Simulation summary

Task: estimate the DFT-r2SCAN result for Si substituting for Ni at the Σ5 (310)[001] symmetric tilt grain boundary in fluorite NiSi2 (substituting for Ni 3.0 Å from the boundary plane, one antisite atom per 0.92 nm²) (remark: not checked against measurements).
Answer: impurity segregation energy with respect to a substitutional lattice site in bulk NiSi2 (negative if bound) 0.25 eV

Q: What does DFT-r2SCAN give for S substituting for Si at the metastable form of the coincidence interface of Si-terminated NiSi2(111) with N-terminated TiN(111) (one impurity atom per 0.88 nm², near-coincidence match of 7:12 surface cells, in-plane rotation 10.9°, misfit accommodated by straining TiN -2.8% and -2.8%) (remark: not checked against measurements; an idealized interface, with no sites tried inside the TiN; the clean interface may be only metastable)?
A: The E_seg at the most stable segregation site, relative to a substitutional site in bulk NiSi2 (negative if bound) is -1.27 eV.